Simulation summary

| formula | symmetry | functional | remark | mixing energy relative to MnCoSb<sub>4</sub> and MnCoBi<sub>4</sub> in the P2/m structure [meV/atom] |
|---|---|---|---|---|
| MnCoBiSb<sub>3</sub> | Pm, No. 6 | SevenNet-l3i5 (machine-learned potential) | doubtful: the cell and its end members may not have kept one structure | 4.282 |